Task: estimate the the study of a defect (r2SCAN, against HSE06's band edges, with one trapped carrier's self-interaction removed) result for the point defect Zn_Ga in LiAgGa2O4 in Pc.
Answer: E_f(defect) at EF = (EV + EC)/2 for the most favorable chemical potentials 0.84 eV